We ran HSE06 on Cs$_2$Sn$_2$As$_2$Se in C2/m, #12 and found that its calculated energy band gap is 0.00 eV.